First-principles data

| crystal | symmetry | case | functional | result |
|---|---|---|---|---|
| BaZnSb₂O₅ | #57 | - | r2SCAN | formation energy -1.83 eV/atom |
| Ti2Si2O7 | P-1 | double counting: following, bands: r2scan, kelvin: 600 | r2SCAN+DMFT at 600 K, paramagnetic | gap of the paramagnet by DMFT 2.2 eV; paramagnet's largest lasting local moment along one axis by DMFT 0.98 μB; largest instantaneous local moment along one axis by DMFT 1.28 μB |